DFT results

Al₄As₇Ga₄P in R3, Ge on the Al site (Ge_Al) (site 2 of 2), sublattice concentration 1/8 by r²SCAN+D3(BJ) => substitution energy 1.45 eV
Sr3Lu4O9 in R3, Ti substituting for Lu (site 3 of 4), 1 in 8 by r²SCAN => substitution energy 2.19 eV
CuSc₂Si₃ in Fmmm, Y on the Sc site (Y_Sc) (next to 2 Cu and 10 Si), sublattice concentration 1/12 by r²SCAN => substitution energy -0.30 eV
La₂Ni₃RuSi₄ in P4̄m2, Cu on the Ru site (Cu_Ru), sublattice concentration 1/4 by PBEsol => substitution energy 0.83 eV
Hf3Zr3In in P63/m, Ti substituting for Zr, 1 in 12 by optB88-vdW (remark: doubtful: it includes the strain energy of another functional's geometry) => substitution energy 0.26 eV
Pt₂S₆V in P3̄m1, Sb on the vanadium site (Sb_V), sublattice concentration 1/4 by r²SCAN+rVV10 => substitution energy 1.96 eV
AsP₃ in Cm, Sb on the As site (Sb_As), sublattice concentration 1/12 by rVV10 => substitution energy 0.29 eV
Mg2Ga in P31c, In substituting for Ga (site 1 of 2), 1 in 18 by r²SCAN => substitution energy 0.35 eV
ZnAl2Se3Te in P1, Ag substituting for Zn, 1 in 5 by rMS-RPBEl (remark: doubtful: it includes the strain energy of another functional's geometry) => substitution energy 1.62 eV
Al₂Pd₅ in C2/c, Ag on the Pd site (Ag_Pd) (12-fold site), sublattice concentration 1/20 by r²SCAN => substitution energy 0.73 eV
AlAs₄GaIn₂ in P3m1, Si on the Al site (Si_Al), sublattice concentration 1/4 by r²SCAN => substitution energy 1.90 eV
BaNi2Ge in P63/mmc, Si substituting for Ge, 1 in 8 by r²SCAN+SOC (remark: doubtful: it includes the strain energy of another functional's geometry) => substitution energy -0.26 eV
Sc4PtPd2Zn in R-3m, Lu substituting for Sc (14-fold site), 1 in 16 by HSE06 (remark: doubtful: it includes the strain energy of another functional's geometry) => substitution energy 0.08 eV
CoGeTi in P31m, Bi on the Co site (Bi_Co), sublattice concentration 1/9 by optB88-vdW (remark: doubtful: it includes the strain energy of another functional's geometry) => substitution energy 3.19 eV
hafnium germanate (HfGeO₄) in P4̄2₁m, Sb on the Ge site (Sb_Ge), sublattice concentration 1/4 by r²SCAN => substitution energy 2.02 eV
Cd₃Mg₃S₂Se₄ in P3m1, Al on the Cd site (Al_Cd) (next to 3 S and 1 Se), sublattice concentration 1/12 by r²SCAN+rVV10 (remark: doubtful) => substitution energy 0.49 eV
rocksalt niobium(IV) carbide, Mn on the Nb site (Mn_Nb), sublattice concentration 1/16 by PBEsol (remark: doubtful) => substitution energy 2.68 eV
As₂BaRuTa in I4̄m2, Sb on the As site (Sb_As), sublattice concentration 1/10 by PET-OMat-S (machine-learned potential) => substitution energy 0.83 eV
Cd₂Hg₄Te₇Zn in Cm, I on the Te site (I_Te) (site 4 of 7), sublattice concentration 1/21 by r²SCAN (remark: doubtful) => substitution energy 0.48 eV
kesterite copper zinc tin sulfide, Hf on the Cu site (Hf_Cu) (site 1 of 2), sublattice concentration 1/8 by r²SCAN-L (remark: doubtful: it includes the strain energy of another functional's geometry) => substitution energy -0.03 eV
Hf5Se9Te in P3m1, Cl substituting for Se (site 1 of 9), 1 in 27 by HSE06+D3(BJ) (remark: doubtful: it includes the strain energy of another functional's geometry) => substitution energy -0.14 eV
luzonite (AsCu₃S₄), Ir on the As site (Ir_As), sublattice concentration 1/4 by HSE06 (remark: doubtful: it includes the strain energy of another functional's geometry) => substitution energy 0.67 eV
Al₂Mo₃W₃ in Pmm2, Mn on the W site (Mn_W) (site 1 of 2), sublattice concentration 1/12 by MACE-MPA-0 (machine-learned potential) => substitution energy 0.45 eV
CaLaP₂Pd₅ in P4/mmm, Zr on the La site (Zr_La), sublattice concentration 1/4 by PET-MAD-S 1.6 (machine-learned potential) => substitution energy 1.75 eV
AlAsGa₂Se₃ in Cm, Sn on the Al site (Sn_Al), sublattice concentration 1/6 by TM (remark: doubtful: it includes the strain energy of another functional's geometry) => substitution energy 1.85 eV
kesterite-type Cu₂GeTe₄Zn, Si on the Te site (Si_Te), sublattice concentration 1/16 by PET-OMat-S (machine-learned potential) => substitution energy 1.58 eV
Mg2HgZnTe4 in P-4m2, In substituting for Zn, 1 in 4 by SevenNet-l3i5 (machine-learned potential) => substitution energy 0.45 eV
GaN₂PZr₄ in P6̄m2, O on the N site (O_N), sublattice concentration 1/8 by MACE-MPA-0 (machine-learned potential) => substitution energy -1.31 eV
D019 trititanium aluminide, Ni on the Ti site (Ni_Ti), sublattice concentration 1/18 by r²SCAN => substitution energy 0.52 eV
BeCdS₄Zn₂ in R3m, Sb on the S site (Sb_S) (next to 1 Be and 3 Zn), sublattice concentration 1/16 by MACE-MPA-0 (machine-learned potential) => substitution energy 3.25 eV
CoCu2Al2 in I4mm, Mn substituting for Co, 1 in 5 by HSE06 (remark: doubtful: it includes the strain energy of another functional's geometry) => substitution energy 0.53 eV
A15 SnV₃, Mo on the vanadium site (Mo_V), sublattice concentration 1/24 by MS-PBEl (remark: doubtful: it includes the strain energy of another functional's geometry) => substitution energy -0.06 eV